DFT results

According to RPBE, S substituting for Al at the metastable form of the coincidence interface of RuAl(110) with O-terminated α-quartz SiO2(0001) (one solute atom per 1.26 nm², matched at 10:6 surface cells, rotated by 0°, SiO2 strained by 1.1% and -1%) (remark: not checked against measurements; an idealized interface, with no sites tried inside the SiO2; the partner has distorted; the clean interface may be only metastable; the host has moments that may be an artifact; the interface was relaxed in a higher electronic state; the solute relaxes over 1 Å off that site) has a segregation energy from a substitutional site in bulk RuAl (negative if bound) (most stable site) of -1.66 eV.

At the a collision-limit estimate on ωB97M(2)//PBE0-D3(BJ) level, the gas-phase reaction CCl4 → CCl3 + Cl (remark: not checked against measurements) shows a log10 of an upper bound on the high-pressure rate constant in s⁻¹ (200 °C) of -13.5, a log10 of an upper bound on the high-pressure rate constant in s⁻¹ (300 °C) of -8.0 and a log10 of an upper bound on the high-pressure rate constant in s⁻¹ (400 °C) of -4.2.